First-principles data

GeTiO4 (F-43m) was studied in DFT (r2SCAN), where its mean electron mass equals 4.05 m_e.
the potassium iron hafnium oxide KFeHf2O6 (No. 38) was studied in PBE+U (remark: doubtful), where its mean electron mass equals 6.19 m_e.
the mercury zinc sulfide HgZn3S4 (No. 156) (under biaxial strain of -1.5% in the (0001) plane) was studied in DFT-PBE, where its mean electron mass equals 0.13 m_e.
cubic cesium tin bromide (No. 221) (-1% strain applied along the [110] axis) was studied in WC, where its mean electron mass equals 0.12 m_e.